DFT results

Formula & Symmetry & Theory & Result & expt. \\
\hline
monoclinic RbScF$_{4}$ & P2$_{1}$/m & r2SCAN+rVV10 & formation energy -3.92 eV/atom & - \\
orthorhombic ZrMn$_{2}$Fe$_{4}$Ga$_{6}$ & Immm & r2SCAN & volume 14.0 Å³/atom & - \\
trigonal BaNi$_{2}$PtO$_{6}$ & P312 & r2SCAN & largest atomic moment 1.62 μB; magnetisation 0.00 T; lead of parallel spins over the best other order -4 meV per magnetic atom & - \\
ScVB4 & Cmmm & r2SCAN & net magnetic moment 0.00 μB/atom & - \\
monoclinic Na$_{3}$AgBi$_{2}$O$_{6}$ & C2 & r2SCAN & density 6.99 g/cm³; energy above competing phases 20 meV/atom; cohesive energy 3.60 eV/atom & - \\
AsClF6 & P1 & PBEsol, on the structure from r2SCAN+D4 & electronic permittivity in PBEsol 2.08 & - \\
orthorhombic MoI$_{2}$Cl & Cmcm & r2SCAN+U & computed least direct gap 2.37 eV & - \\
titanite-type MnSi$_{2}$O$_{5}$ & - & HSE06 & computed band gap 5.26 eV & - \\
trigonal PtO$_{2}$ & P$\bar{3}$1m & HSE06+D3 & formation energy -0.34 eV/atom & PtO2 (phase not stated): formation enthalpy = -134 kJ/mol (298 K) \\
RbSrLaI6 & P312 & HSE06 & computed band gap 3.87 eV & - \\
Li5Cr7Mo4O19 & P1 & r2SCAN+U & volume 10.1 Å³/atom & - \\
rhombohedral Zn$_{4}$ON$_{2}$ & R3m & r2SCAN+rVV10 & net magnetic moment 0.00 μB/atom & - \\